Q: What does HSE give for a nitrogen–copper defect pair (N(O)–Cu(i)) in monoclinic hafnium dioxide [P2_1/c, monoclinic] (charge -1, spin 1/2, on the O site with 4 Hf at a mean 2.20 Å, about C1 symmetry, nucleus: Hf with 7 O at 2.07 to 2.29 Å and 1 Cu at 2.68 Å, 2.68 Å from the atom with the most spin) (remark: this charge is never the stable one)?
A: The spin-up minus spin-down electron count in the atom's Voronoi cell is 0.167 electrons, the PAW-sphere s spin population of the atom is 0.002 electrons, the spin-up minus spin-down p occupation in the atom's PAW sphere is 0.004 electrons and the atomic d spin population ρd (PAW sphere) is 0.140 electrons.

Task: estimate the r²SCAN on HSE06 geometries result for a carbon–magnesium defect pair (C(Si)–Mg(Si)) in 4H-carborundum (4H polytype, charge -1, spin 1/2, on the quasi-cubic site of Si and the quasi-cubic site of Si, about C1 symmetry, nucleus: C with 3 Si at 1.82 to 1.83 Å and 1 Mg at 2.08 Å, 3.42 Å from the atom with the most spin).
Answer: spin-up minus spin-down electron count in the atom's Voronoi cell 0.026 electrons